Computed values

Task: estimate the r²SCAN+rVV10 result for Cd replacing B next to a vacant N site in a free-standing h-BN monolayer (remark: the electrons may not be bound; such values missed their lab check).
Answer: transition level above valence band (-1/-2) 6.00 eV and transition level relative to the vacuum level (-1/-2) -0.04 eV

Task: estimate the r2SCAN meta-GGA result for an O atom (bonded to 3 Ga; 2.90 Å from the defect) at an O vacancy (charge 0; the missing O was bonded to 3 Ga; nearest metals Ga at 1.4 Å, Ga at 1.7 Å, Ga at 2.3 Å, Ga at 3.0 Å and Ga at 3.6 Å) in Ga<sub>2</sub>O<sub>3</sub> with an amorphous structure (remark: not checked against measurements; a learned potential made the glass; with the core hole its sign may differ).
Answer: initial-state O 1s binding-energy shift (relative to its element's mean in the defect-free film) -0.13 eV and initial-state O 1s binding-energy shift (relative to the same atom without the defect) -0.18 eV

Task: estimate the harmonic transition-state theory on optB88-vdW//rev-vdW-DF2 result for the elementary step Al(C2H5)2(Cp)* -> Al(C2H5)(Cp)* + C<sub>2</sub>H<sub>5</sub>* on the Al/Ni-terminated NiAl(110) slab (remark: the same calculation in rev-vdW-DF2 missed its lab check on barriers; an adsorbate's ring lies on the surface, and has nearly left its metal).
Answer: log10 of the forward rate constant in s⁻¹ (200 °C) 11.5, log10 of the forward rate constant in s⁻¹ (300 °C) 11.8 and log10 of the forward rate constant in s⁻¹ (400 °C) 12.0

Q: What does HSE06-D3(BJ)//r²SCAN+rVV10 give for the reaction O-InMe(dmp)* + H2O → O-In(OH)(dmp)* + CH4 (co-reactant's ligand exchange; following O-H* + InMe2(dmp) → O-InMe(dmp)* + CH4; the grafted In is bonded to one O and one OH of the surface; dmp = 3-dimethylaminopropyl) on hydroxylated wz-ZnO(0001) with 5.6 bridging OH per nm² (A = 1.08 nm² per surface cell) (remark: r2SCAN+rVV10 missed its lab check on barriers; a higher saddle may lie on the way; other bonds change too; the polar slab has an unscreened field; the reference surface relaxed to a lower form)?
A: The activation barrier (from the adsorbed state) is 1.56 eV, the transition-state energy (relative to the separated reactants) is 0.54 eV, the reverse barrier (from the adsorbed products) is 1.06 eV and the overall barrier (largest rise from any state to a later one, desorption included) is 1.56 eV.

Q: What does HISS give for Va<sub>O</sub>–Sr<sub>Hf</sub> in monoclinic hafnia (3-fold Hf-coordinated O site, mean distance 2.08 Å, total magnetic moment 1 μB for q = +1 and 0 μB for q = 0) (remark: one charge is never the lowest (negative U); the host also self-traps holes; from an extrapolated curve; such barriers missed their lab check, and real ones can be far lower)?
A: The classical capture barrier from the configuration-coordinate curves (hole capture at charge 0) is 0.03 eV and the Marcus capture barrier (hole capture at charge 0) is 0.03 eV.

Q: What does HSE06 ΔSCF on r²SCAN geometries give for a random atom in amorphous phase of In-Ga-Zn-O with 3:1:1 cation stoichiometry (defect-free) (remark: not checked against measurements; a learned potential made the glass)?
A: The core-level O 1s binding-energy shift (relative to its element's mean in the defect-free film, mean over the 5 sites where it's bonded to 2 In and 2 Zn) is -0.38 eV, the core-level O 1s binding-energy shift (relative to its element's mean in the defect-free film, mean over the 9 sites where it's bonded to 3 In) is -0.37 eV, the core-level O 1s binding-energy shift (relative to its element's mean in the defect-free film, mean over the 9 sites where it's bonded to 3 In and 1 Ga) is 0.31 eV, the core-level O 1s binding-energy shift (relative to its element's mean in the defect-free film, mean over the 5 sites where it's bonded to 3 In and 1 Zn) is -0.08 eV, the core-level O 1s binding-energy shift (relative to its element's mean in the defect-free film, mean over the 6 sites where it's bonded to 4 In) is 0.03 eV and the core-level Zn 2p binding-energy shift (relative to its element's mean in the defect-free film, mean over 16 sites) is 0.11 eV.

Q: What does r²SCAN on HSE06 geometries give for Ti<sub>Hf</sub>–Sr<sub>Hf</sub> in HZO in Pc, No. 7 (polar orthorhombic phase, Hf and Zr in alternate (001) planes, charge -1, spin 1/2, about C1 symmetry, nucleus: Ti with 6 O at 1.77 to 2.22 Å, part of the defect, 3.87 Å from the atom with the most spin) (remark: not checked against measurements; this charge is never the stable one)?
A: The quadrupole coupling eQVzz/h of ⁴⁷Ti is -35.3 MHz.

Q: What does DD-RSH-CAM give for Rh on Pb's site in Pb2ZrTiO6 in R3m (on the 3a site with 9 O neighbours at a mean 2.77 Å)?
A: The distance from the Rh atom to its nearest neighbour, O (charge +4) is 1.85 Å, the displacement of the Rh atom from the lattice site (charge +4) is 1.54 Å, the distance from the Rh atom to its nearest neighbour, O (charge +3) is 1.83 Å, the displacement of the Rh atom from the lattice site (charge +3) is 1.92 Å, the distance from the Rh atom to its nearest neighbour, O (charge +1) is 1.89 Å and the displacement of the Rh atom from the lattice site (charge +1) is 0.83 Å.

Task: estimate the r2SCAN meta-GGA result for a self-supporting film (orientation (100), thickness 0.73 nm) of AlPt in P2<sub>1</sub>3, No. 198 (film of 6 atomic layers, two mixed Al/Pt surfaces cut 0.92 Å above the underlying Al/Pt layer, top surface covered with an ordered nitrogen adlayer of 4.2 atoms nm⁻²) (remark: not checked against measurements; the adsorbed layer is unstable against desorbing as molecules).
Answer: adsorption energy per N atom (against ½ N2, negative if bound, without zero-point energy) 0.67 eV

Task: estimate the DD-r²SCAN result for the Rh<sub>In</sub> defect in zinc blende indium phosphide in F-43m, No. 216 (spin-polarized, total moment 1 μB at charge state +1 and 2 μB at charge state 0) (remark: the spin is unsure; such values missed their lab check).
Answer: emission width at 0 K (electron capture at charge +1) 0.14 eV and emission width at 0 K (hole capture at charge 0) 0.13 eV

Task: estimate the r2SCAN meta-GGA result for an O atom (bonded to 2 In and 2 Zn; 2.83 Å from the defect) at an O vacancy holding one H (charge +1; as H on metal; the missing O was bonded to 2 In and 1 Zn; nearest metals Zn at 1.8 Å, In at 2.0 Å, In at 2.3 Å, In at 3.2 Å and Zn at 3.5 Å) in amorphous In-Zn mixed oxide with a molar In-to-Zn ratio of 1:2 (remark: such values missed their lab check; a learned potential made the glass).
Answer: quadrupole coupling C_Q of ¹⁷O 3.30 MHz and field-gradient asymmetry η 0.42

Q: What does TASK on r²SCAN geometries give for Zr-substituted cubic SrTiO<sub>3</sub> (Pm-3m) ([Zr] = 6.2×10²⁰ cm⁻³, 3.7% of Ti sites) (neutral dopants on a regular lattice, r2SCAN cell of the dopant-free crystal, SOC off) (remark: the same calculation in HSE06 missed its lab check; forms that distort the whole host were lower)?
A: The calculated change in the band gap on doping (between the host-like band edges) is 0.037 eV.

Q: What does LAK on r²SCAN geometries give for an O atom (bonded to 1 In and 3 Zn; 3.18 Å from the defect) at interstitial H (charge -1; as a hydroxyl; nearest metals Zn at 2.5 Å, Zn at 2.6 Å, Ga at 2.7 Å, In at 2.7 Å and In at 2.8 Å) in amorphous phase of In-Ga-Zn-O with 5:1:6 cation stoichiometry (remark: such values missed their lab check; a learned potential made the glass; it may ionize in a larger cell; metals trap two of the electrons, and in HSE06 such forms are almost never as stable as charge +1; includes a lasting rearrangement of the glass)?
A: The quadrupole coupling C_Q of ¹⁷O is -2.79 MHz.

Q: What does r2SCAN meta-GGA give for In-for-P substitution near the interface of Al<sub>2</sub>O<sub>3</sub> with In-terminated InP(001) (4.7 Å into the InP from interface 2, the lower cation-terminated (001) face of InP against Al2O3, at a site bonded to 4 In) (remark: one site in one model; the same calculation in HSE06 missed its lab check)?
A: The effective correlation energy U (charge +1) is 0.12 eV, the effective correlation energy U (charge 0) is 0.44 eV and the effective correlation energy U (charge -1) is 0.44 eV.

Task: estimate the r²SCAN+rVV10 result for polar Pca2₁ Hf<sub>0.25</sub>Zr<sub>0.75</sub>O<sub>2</sub> containing Ga on 12.5% of cation sites together with compensating O-site vacancies on 3.12% of O sites (fully relaxed (zero stress), one Zr<sub>21</sub>Hf<sub>7</sub>Ga<sub>4</sub>O<sub>62</sub> SQS realization, single ferroelectric domain, Voigt axes 1 ∥ long lattice vector and 3 ∥ P counted from fluorite) (remark: not checked against measurements; the polar phase is strongly distorted).
Answer: elastic constant C11 304 GPa, elastic constant C22 360 GPa, elastic constant C33 366 GPa, elastic constant C23 125 GPa, elastic constant C13 93 GPa and elastic constant C12 124 GPa

Q: What does r²SCAN+rVV10 on rev-vdW-DF2 geometries give for an ordered monolayer of the carboxylic acid C19H38O2 (R-COOH → RCOO* + ½ H2, R = octadecyl) on clean niobium (110) surface (5.21 molecules per square nanometre, with 2 in the computational cell) (remark: this kind of calculation missed its lab check; such changes were mostly too negative; a carboxylate has bent over, and binds through its carbon too)?
A: The change in work function on coating is -1.25 eV.

Q: What does r²SCAN with semicore states give for an In atom (bonded to 5 O at 2.03 to 2.23 Å) in amorphous In-Ga oxide (In:Ga = 3:1) (defect-free, quenched sample 5) (remark: such values missed their lab check, which had only other elements; a learned potential made the glass; the sign means little, as η is near 1)?
A: The quadrupole coupling C_Q of ¹¹⁵In is -276 MHz.

Q: What does r2SCAN meta-GGA give for S<sub>Si</sub>–Au<sub>Si</sub> in diamond cubic silicon (spin-polarized, total moment 2 μB at charge state +1 and 1 μB at charge state 0) (remark: the spin is unsure; such values missed their lab check)?
A: The relaxation energy (charge +1, from the geometry of charge 0) is 0.14 eV, the Huang Rhys factor (charge +1, from the geometry of charge 0) is 9.2, the effective phonon energy (charge +1, along the +1/0 configuration coordinate) is 15 meV, the relaxation energy (charge 0, from the geometry of charge +1) is 0.11 eV, the Huang Rhys factor (charge 0, from the geometry of charge +1) is 7.3 and the effective phonon energy (charge 0, along the +1/0 configuration coordinate) is 15 meV.

Task: estimate the r²SCAN+rVV10 result for the band of the rock of CH3 bonded to N (the highest in wavenumber of 3 such; 3 modes per cell) at the reacting site after the step O-H* + Hf(NMe2)4 → O-Hf(NMe2)3* + HNMe2 on OH/H-terminated AlN(10-10) (one OH on each surface Al, one H on each surface N) (in-plane cell area of 0.9 nm²) (remark: noisy force constants; the product may have lower forms).
Answer: harmonic wavenumber (intensity-weighted mean) 1269 cm-1

Task: estimate the r²SCAN with semicore states result for an O atom (bonded to 3 Zn at 1.86 to 1.91 Å) in amorphous Ga-Zn mixed oxide with a molar Ga-to-Zn ratio of 1:2 (pristine, quenched model 6) (remark: such values missed their lab check; a learned potential made the glass).
Answer: quadrupole coupling C_Q of ¹⁷O 4.06 MHz

Q: What does r²SCAN+rVV10 give for single Se atom on free-standing graphene, divacancy with 4 rim C → N substitutions (remark: barely checked against measurements)?
A: The binding energy (at its deepest site, against the free atom, positive if bound) is 1.31 eV.

Task: estimate the RPBE//rev-vdW-DF2 result for an adlayer of ZrCp on Al-terminated D023-ZrAl3(110) (in-plane cell area 2.45 nm²) (remark: not checked against measurements; a forced packing, past saturation).
Answer: mean formation energy per adsorbate (4.9 per nm², against Zr(s), CH4(g) and H2(g)) 6.26 eV

Task: estimate the r2SCAN meta-GGA result for Zn diffusion along the Σ9 (114)[1-10] symmetric tilt grain boundary in bcc Mo (remark: this method missed its lab check).
Answer: activation energy including any defect formation (along [1-10]) 2.08 eV, activation energy including any defect formation (along [22-1]) 3.03 eV, activation energy in the easiest direction minus the bulk's -2.28 eV and activation energy in the easiest direction minus the bulk's, plus the segregation energy -3.01 eV

Q: What does LAK on r²SCAN geometries give for an H atom (neighbours Ga at 1.53 Å (which has 3 O); nearest O at 2.59 and 2.81 Å) at an O vacancy with one H 2.5 Å away (charge -1; as H on metal; the missing O was bonded to 2 Ga and 1 Zn; the metals nearest to the vacant site are Ga at 1.4 Å, Zn at 1.6 Å, Ga at 2.9 Å, Ga at 3.4 Å and Zn at 3.4 Å) in amorphous phase of In-Ga-Zn-O with 2:3:1 cation stoichiometry (remark: such values missed their lab check, which had only other elements; a learned potential made the glass; metals trap two of the electrons, and in HSE06 such forms are almost never as stable as charge +1)?
A: The quadrupole coupling C_Q of ²H is 0.086 MHz and the field-gradient asymmetry η is 0.04.